Task: estimate the r²SCAN result for C on O's site next to Sc on Hf's site in HfZrO4 in Pc (polar orthorhombic phase, Hf and Zr in alternate (001) planes, charge -1, on the O site with 2 Hf at 2.04 to 2.13 Å and 1 Zr at 2.17 Å) (remark: such values missed their lab check).
Answer: initial-state shift in O 1s core-electron binding energy (ΔCEBE) from its perfect-crystal value, for a single atom 1.4 Å from the defect center 1.09 eV, initial-state shift in O 1s core-electron binding energy (ΔCEBE) from its perfect-crystal value, for a single atom 2.3 Å from the defect center -0.33 eV, initial-state shift in O 1s core-electron binding energy (ΔCEBE) from its perfect-crystal value, for a single atom 2.4 Å from the defect center -0.39 eV, initial-state shift in O 1s core-electron binding energy (ΔCEBE) from its perfect-crystal value, for a single atom 2.7 Å from the defect center -0.20 eV, initial-state shift in O 1s core-electron binding energy (ΔCEBE) from its perfect-crystal value, for a single atom 2.8 Å from the defect center -0.20 eV and initial-state contribution to the O 1s XPS binding-energy shift from the pristine crystal, averaged over 2 atoms 3.1 Å from the defect centre -0.26 eV

Q: What does HSE06 give for cobalt incorporated on the tin sublattice in rutile stannic oxide (charge -1, spin 2, about D2h symmetry, nucleus: O with 2 Sn at 2.03 to 2.04 Å and 1 Co at 2.04 Å, 2.04 Å from the atom with the most spin, mean of 4 alike)?
A: The Fermi contact hyperfine coupling a_iso of ¹⁷O is -15.6 MHz, the electron–nuclear dipolar coupling constant T for ¹⁷O (A∥ = A_iso + 2T) is -3.17 MHz, the CQ(¹⁷O) is 5.72 MHz, the asymmetry of the EFG tensor is 0.44, the net spin within the atom's Voronoi cell is 0.107 electrons and the integrated s spin density inside the atomic PAW sphere is 0.008 electrons.

Q: What does r²SCAN give for iron impurity atoms dissolved in ZrC (zirconium monocarbide) in Fm-3m (element-rich limits at μi = μi(pure element) or where a vacancy formation energy reaches zero, other compounds neglected) (remark: this method missed its lab check)?
A: The Q (V_C mechanism, equilibrium, Zr-rich, from the most stable site) is 2.21 eV and the Q (V_C mechanism, equilibrium, C-rich, from the most stable site) is 5.60 eV.

Task: estimate the ωB97M-V/SMD//B3LYP-D4 result for the second transition state in the aqueous cleavage of the W-O bond of WO2(OH)-OWO2OH (a cluster model of WO3) by acetic acid (3 further explicit waters, etchant at 1 mol/L, a path on which the metal first binds the new group; at this point: H transfer).
Answer: Wiberg bond index of the W–O bond to the leaving group 0.54

Q: What does ωB97X-D3(BJ) give for the saddle point for the gas-phase Sn(CH3O)3Cl + CH3OH → Sn(CH3O)4 + HCl protonolysis reaction (on the singlet surface)?
A: The Sn···Cl separation in the bond undergoing cleavage is 3.11 Å, the MBO(Sn–Cl) for the breaking bond is 0.25, the H···O separation in the bond undergoing cleavage is 1.35 Å, the MBO(H–O) for the breaking bond is 0.26, the distance between the Sn and O atoms of the bond being made is 2.00 Å and the Mayer bond order of the forming Sn-O bond is 0.69.

Q: What does rev-vdW-DF2 give for the reaction C2H4* + O* → CH2CH* + OH* on the Ir(100) surface?
A: The C-H bond length in the transition state (breaking bond) is 1.38 Å, the H-O bond length in the transition state (forming bond) is 1.23 Å, the magnitude of the imaginary vibrational wavenumber at the saddle point, slab kept rigid is 1438 cm^-1, the Q_ads^TS (Bader, net) is -0.76 e and the ZPE correction to the forward barrier is -0.13 eV.

Task: estimate the rev-vdW-DF2 result for the reaction HI* → H* + I* on Ru(0001) precovered with 11.8 O per nm² (1.02 nm² cell) (remark: this method missed its lab check on clean surfaces' barriers; any barrier to entering the layer is left out; the saddle is mainly another motion than the bond's breaking).
Answer: apparent activation energy relative to the gas-phase reactant -0.33 eV

Task: estimate the PBEsol on r2SCAN geometries result for an added Mo atom in a-CaMgSi2O6 (EF = Eg/2 above the VBM) (remark: not checked against measurements; a learned potential made the glass; a higher charge may be more stable).
Answer: lowest-energy charge state 3 e

Q: What does RPBE on rescaled rev-vdW-DF2 geometries give for subsurface interstitial F under the Si/Ti-terminated Ti5Si3(0001) surface (the most weakly bound atom of an adsorbed layer of 10.4 F atoms/nm² (5 per cell), with the others left on the surface, most stable site up to 2.15 Å deep) (remark: the same calculation in rev-vdW-DF2 missed its lab check on pure metals; reference state: metastable, as a structure with one of the layer's atoms under the surface lies lower)?
A: The relative energy vs. surface F is -1.08 eV.

Task: estimate the r²SCAN result for Ru migration by the interstitial mechanism in rhombohedral LaAlO3 in R-3c (path: the lowest for long-range travel, charge +1) (remark: an unconfirmed saddle; not checked against measurements).
Answer: migration energy barrier 2.43 eV

Task: estimate the HSE06 ΔSCF on r2SCAN geometries result for a Zn atom (with a share of the trapped electrons; neighbours O at 1.99, 2.03 and 2.10 Å; nearest metal Ga at 2.46 Å; 1.85 Å from the defect) at an O vacancy with one H 2.2 Å away (charge -1; as H on metal; the missing O was bonded to 2 Ga and 1 Zn; the metals nearest to the vacant site are Ga at 1.2 Å, Zn at 1.9 Å, Ga at 2.4 Å, Ga at 2.7 Å and Zn at 3.1 Å) in amorphous Ga-Zn-O with Ga:Zn = 2:1 (remark: not checked against measurements; a learned potential made the glass; metals trap two of the electrons; without the cell's charged background, about 0.2 eV higher per unit of positive charge).
Answer: Zn 2p chemical shift in binding energy, referenced to the average of all Zn sites in the defect-free film 0.00 eV

Task: estimate the LAK on r2SCAN geometries result for an O atom (bonded to 3 In and 1 Zn; 3.46 Å from the defect) at an O vacancy holding one H (charge +1; as H on metal; the missing O was bonded to 4 In; nearest metals In at 2.0 Å, In at 2.3 Å, In at 2.5 Å, In at 2.9 Å and Zn at 3.4 Å) in amorphous In-Zn-O with In:Zn = 5:1 (remark: such values missed their lab check; a learned potential made the glass).
Answer: nuclear quadrupole coupling constant C_Q of ¹⁷O 2.52 MHz

Task: estimate the RPBE//rev-vdW-DF2 result for Al(N(CH3)2) adsorbed on Al-terminated NiAl(100) (remark: the same calculation in rev-vdW-DF2 missed its lab check).
Answer: ΔEf [Al(s), CH4(g), NH3(g), H2(g) reference] 1.43 eV

Q: What does LAK on r2SCAN geometries give for an In atom (bonded to 5 O at 2.07 to 2.32 Å) in amorphous In-Ga-O with In:Ga = 2:1 (quenched structure 5, no defects) (remark: such values missed their lab check, which had only other elements; a learned potential made the glass)?
A: The ¹¹⁵In nuclear quadrupole coupling constant (C_Q) is 143 MHz.

Q: What does HSE06 give for a sulfur–boron defect pair (S(O)–B(Si)) in quartz (silicon dioxide) in P3_221 (charge 0, spin 1/2, about C1 symmetry, nucleus: O with 1 B at 1.37 Å and 1 Si at 1.60 Å, 2.96 Å from the atom with the most spin)?
A: The p contribution to the site's PAW-sphere spin magnetisation is 0.017 electrons.

Q: What does HSE06 give for rhodium incorporated on the gallium sublattice in GaN (gallium(III) nitride) (charge +1, spin 1/2, about C1 symmetry, nucleus: Ga with 4 N at 1.93 to 1.97 Å, 3.19 Å from the atom with the most spin) (remark: the isotropic part lacks core polarization)?
A: The ⁶⁹Ga isotropic hyperfine coupling is -23.4 MHz and the b(⁶⁹Ga) (axial hf term, A∥ = a + 2b) is -0.95 MHz.

Q: What does r2SCAN ΔSCF on r2SCAN+rVV10 geometries give for a surface N atom (bonded to 2 H and Hf, and to C of the adsorbate; 0.7 Å above the adsorbate-free surface's top heavy atom) beside intact adsorbed hexafluoroacetylacetone (enol) on aminated m-HfO2(001) surface with bridging NH2 and bridging OH coverages of 3.8 and 3.8 nm⁻², respectively (surface coverage 0.95 nm⁻²) (remark: its lab check passed, but had no case like this; the surface is metastable, as it has a lower form; at best metastable, as a reacted form is lower; a bond of the surface opens)?
A: The N 1s core-level binding energy (CLBE, from the surface's pre-adsorption vacuum level, aligned to one measured peak) is 404.24 eV.

Task: estimate the RPBE result for a Si dangling bond (backed by two Si and one Ge) near the interface of SiO2 on Si0.75Ge0.25(110) strained to Si (0.8 Å into the Si0.75Ge0.25 from interface 2, total charge 0, reaction: Si• + H2O → Si-OH + H) (remark: one path at one site in one model; the bonds that change differ from those named; the released atom ends up bonded, not free; not checked against measurements).
Answer: saddle-point energy relative to the neutral dangling bond and H2O at infinite separation 1.47 eV and energy of the final state with respect to the neutral dangling bond plus free H2O 1.15 eV

Q: What does RPBE give for nitrogen diffusion along the CSL heterointerface of Mo(110) and Ru(0001) (15:16 surface unit cells, twist angle 24.7°, in-plane strain in Ru of 3% and 0.9%) (remark: the same calculation in r2SCAN missed its lab check; an idealized interface)?
A: The activation energy for migration of interstitial N along [-111] is 1.18 eV and the activation energy for migration of interstitial N along [1-12] is 1.18 eV.

Task: estimate the LAK on r2SCAN geometries result for an In atom (bonded to 5 O at 2.06 to 2.19 Å) in amorphous In-Ga-O with In:Ga = 1:2 (quenched structure 5, no defects) (remark: such values missed their lab check, which had only other elements; a learned potential made the glass).
Answer: ¹¹⁵In nuclear quadrupole coupling constant (C_Q) -168 MHz

Task: estimate the TASK on r2SCAN geometries result for V-substituted SiGe (F-43m, Si-site dopant fraction 6.25%, dopant concentration 1.5×10²¹ cm⁻³) (ordered alloy, neutral dopants in a periodic supercell, undoped r2SCAN lattice parameters, without SOC) (remark: not checked against measurements; the conduction band edge is ill-defined).
Answer: ΔE on doping (lowest sublevel of the split CB edge, majority spin) -0.030 eV, fraction of the majority-spin conduction-band-edge spectral weight in the lowest of its split levels 42 %, doping-induced shift of the second-lowest sublevel of the split conduction band edge (majority spin) 0.413 eV and spectral weight of level 2 (second-lowest in energy) of the split conduction band edge, majority spin 45 %

Task: estimate the ωB97M-V/SMD//B3LYP-D4 result for the reaction of HF2⁻(aq) with the low-k SiOCH model cluster Si(CH3)(OH)2-OSiH3 that cleaves the Si–O bond (explicit solvation by 4 further H2O, 1 mol dm⁻³ etchant, by an associative mechanism) (remark: this method missed its lab check).
Answer: maximum Gibbs energy rise from the reactants or any minimum to a later transition state at 25 °C 57.3 kJ mol⁻¹, lg(k/s⁻¹) per bond from Eyring theory at 25 °C and c(etchant) = 1 mol/L 2.7 and log k2 (Eyring, per bond, k2 in M⁻¹ s⁻¹, 25 °C, infinite dilution) 2.7

Task: estimate the LAK on r2SCAN geometries result for a Zn atom (bonded to 5 O; 3.16 Å from the defect) at interstitial H (charge +1; as a hydroxyl; nearest metals Ga at 2.4 Å, Zn at 2.5 Å, In at 2.6 Å, In at 3.1 Å and Zn at 3.1 Å) in amorphous InGaZnO4 generated with a cooling rate of 3 K/ps (remark: such values missed their lab check; a learned potential made the glass).
Answer: QCC C_Q for Zn-67 -33.2 MHz

Task: estimate the r2SCAN+rVV10 result for SnS2 in P-3m1 (1T polytype, in tension along [10-10], other stresses relaxed).
Answer: gap between the layers (at 0% tensile strain) 3.029 Å, gap between the layers (at 1% tensile strain) 3.023 Å, gap between the layers (at 2.5% tensile strain) 3.006 Å, gap between the layers (at 5% tensile strain) 2.967 Å, gap between the layers (at 7.5% tensile strain) 2.922 Å and gap between the layers (at 10% tensile strain) 2.883 Å